DFT results

optB88-vdW//r²SCAN+rVV10 run on amorphous SiO2 with 4.1 OH per nm², carrying the product of O-H* + Mo(NMe2)4 → O-Mo(NMe2)3* + HNMe2, reaction Mo(NMe2)3* + H2 → MoH(NMe2)2* + HNMe2, 1.45 nm² cell (remark: not checked against measurements; a structure isn't fully relaxed; one patch of a glass that a learned potential made; the adsorbed molecule has a nearly broken bond; the slab has a lower form) finished: activation energy Ea referenced to the adsorbed state = 1.08 eV
RPBE//r²SCAN+rVV10 run on otherwise adsorbate-free Si(001)-2×1 at −1.5% in-plane strain, reaction SiH2* → SiH* + H* (decomposition of an adsorbed fragment; the group's H moves to a surface Si atom that is bonded to its site) bridging neighbouring atoms of two dimers in one row (Si and Si), lateral cell area of 2.29 nm² (remark: r2SCAN+rVV10 missed its lab check on barriers; a spin crossing wasn't calculated; a state with two lone dangling bonds may have a lower, spin-polarized form) finished: forward reaction barrier, Ea,fwd = 0.81 eV